Simulation summary

r2SCAN meta-GGA gives the (331) surface of Gd2Zr2O7 (space group Fd-3m) a surface energy per unit area of 1.23 J m-2.
r2SCAN meta-GGA predicts that the (121) facet of TlNbTeO6 (space group Ima2) has a surface energy per unit area of 0.93 J m-2.